First-principles data

[Ziman's formula (on r2SCAN's electron-phonon coupling, with PBEsol's spin-orbit correction)] Sc3Te2Se2 (C2/m): relative increase in electron-phonon resistivity with temperature at 300 K in r²SCAN (spin-orbit correction included, if any) = 0.365 % per K
[Ziman's formula (on r2SCAN's electron-phonon coupling, with PBEsol's spin-orbit correction)] cubic Laves phase W2Zr: relative increase in electron-phonon resistivity with temperature at 300 K in r²SCAN (spin-orbit correction included, if any) = 0.364 % per K